DFT results

Compound	System	Functional	Remark	Result
reaction AlH3(N(CH3)3)* → AlH2(N(CH3)3)* + H* on Al/Ir-terminated IrAl(110) precovered with 2.9 CH2CHCH2 per nm²	surface cell area 1.02 nm²	optB88-vdW//rev-vdW-DF2	the same calculation in rev-vdW-DF2 missed its lab check on clean surfaces' barriers; only an estimate, as no saddle converged	apparent activation energy relative to the gas-phase reactant -2.31 eV; ΔETS relative to the clean surface (gas-phase reference for both) 1.00 eV
decomposition of surface-bound Mo(CH2CHCHCH2)3 to surface-bound Mo(CH2CHCHCH2)2(CH2CHCCH2) and H on Mo(110) with 1.7 coadsorbed CH2CHCHCH2 per nm²	surface cell area 1.75 nm²	RPBE//rev-vdW-DF2	any barrier to entering the layer is left out	apparent activation energy relative to the gas-phase reactant 0.63 eV